Computed values

With PBE, we obtain for SiGeTeS3 (P2) (2 + 2 superlattice) an average distance between Si and its 3 nearest neighbours of 2.157 angstrom and an average distance between Ge and its 3 nearest neighbours of 2.271 angstrom.